Crystal & Symmetry & Theory & Mean atomic volume [Å³/atom] \\
\hline
rhombohedral CSe2 & R-3m & rVV10 & 28.9 \\